Task: estimate the r²SCAN+rVV10 result for BaGdCuTe₂Se (space group Cmcm).
Answer: formation energy relative to the convex hull 0.0 meV/atom, cohesive energy 4.65 eV/atom, crystal density 6.61 g/cm³ and formation energy per atom including spin-orbit coupling -1.588 eV/atom

Task: estimate the r²SCAN+rVV10 result for the 155Gd Mössbauer spectrum of C9H15GdO12 (space group Cc).
Answer: Gd Mössbauer isomer shift with respect to a source in SmPd₃ 0.63 mm/s, quadrupolar coupling constant at the Gd nucleus 2.37 mm/s, main component Vzz of the EFG tensor at Gd 5.38 ×10²¹ V/m² and electric field gradient asymmetry η at the gadolinium nucleus 0.33

Task: estimate the DFT-r2SCAN result for Li₂MgSiSe₄ (space group Pmn2₁).
Answer: effective hole mass parallel to a 0.57 m0, c-axis hole mass mh,c 3.4 m0 and m*h,b 31 m0

Q: What does r²SCAN+rVV10 give for Cs2Hg2PdCl8 (space group C2/m)?
A: The DOS effective mass md* of the conduction band is 7.4 m0, the effective conduction band density of states (300 K) is 5.1e+20 cm⁻³, the energy separation between the two lowest conduction bands is 0.69 eV, the effective mass of a hole (m*h) is 11 m0, the effective hole mass for density of states calculations is 11 m0 and the hole effective density of states (Nv) at 300 K is 9e+20 cm⁻³.

Q: What does DFT-r2SCAN give for CaTiAs (space group P4/nmm)?
A: The N(EF) is 0.13 per eV per atom.

Q: What does DFT-r2SCAN give for AuZnSn2 (space group R3m)?
A: The N_5d(EF) of Au in states/(eV·Au atom) is 0.082, the N_3d(EF) of Zn in states/(eV·Zn atom) is 0.010, the N_5s(EF) of Sn in states/(eV·Sn atom) is 0.068 and the N_5p(EF) of Sn in states/(eV·Sn atom) is 0.54.

Q: What does DFT-HSE06 give for EuTa₂O₆ (space group P4/mmm)?
A: The calculated band gap is 0.46 eV.

Q: What does r²SCAN shifted to the HSE06 gap give for SrO (space group P63/mmc)?
A: The direct optical absorption onset E_onset at 1 μm⁻¹ is 4.20 eV, the calculated onset energy in excess of the band gap Eg is 0.20 eV, the direct optical absorption onset E_onset at 10 μm⁻¹ is 5.30 eV, the direct absorption coefficient at 589 nm is 0.00 per μm and the theoretical maximum power conversion efficiency of a 0.5 μm thick solar cell from direct absorption is 0.0 %.

Task: estimate the DFT-r2SCAN result for Cd₂OS (space group P3m1).
Answer: modulus of rigidity 14.9 GPa, E 41.9 GPa, ν 0.41, crystal density 5.53 g/cm³, bulk modulus 74.7 GPa and universal anisotropy index (5G_V/GR + KV/KR − 6) 1.3

Q: What does r²SCAN+rVV10 give for Zr₃Sn₂S₈ (space group C2/m)?
A: The elastic constant C44 is 27.9 GPa, the elastic constant C55 is 25.6 GPa, the elastic constant C66 is 8.9 GPa, the elastic constant C15 is 2.2 GPa, the elastic constant C25 is 1.0 GPa and the elastic constant C35 is -6.4 GPa.

Task: estimate the DFT-r2SCAN result for NaCuF4 (space group P21/c).
Answer: Cu quadrupolar coupling constant CQ (absolute value) 132 MHz and Cu NQR frequency ν_NQR (highest line) 66.0 MHz

Q: What does r²SCAN+rVV10 give for C₁₅H₂₀Cl₂SiZr (space group P-1)?
A: The formation energy per atom is -0.26 eV/atom.